Computed values

rev-vdW-DF2 run on AlH₂I adsorbate on the Al/Ni-terminated NiAl(110) facet finished: shortest Al–Ni bond length between adsorbate and surface = 2.40 Å, shortest bond from adsorbate Al to surface Al = 2.63 Å, shortest H–Ni bond length between adsorbate and surface = 1.56 Å, shortest H–Al bond length between adsorbate and surface = 1.78 Å, longest Al–H bond in the adsorbed species = 1.85 Å, internal Al-I bond length of the adsorbate = 2.49 Å
rev-vdW-DF2 run on Al(dmap) adsorbed on Ni(111), dmap: 1-dimethylamino-2-propoxide finished: shortest Al–Ni bond length between adsorbate and surface = 2.37 Å, longest carbon-carbon bond length in the adsorbate = 1.53 Å, internal Al-O bond length of the adsorbate = 1.75 Å, internal C-O bond length of the adsorbate = 1.41 Å, internal Al-N bond length of the adsorbate = 2.11 Å, longest C–N bond in the adsorbed species = 1.49 Å